According to Vashishta (force field), SiO2 (P6222) has a structural energy difference relative to the P6522 form of -31.15 meV atom⁻¹.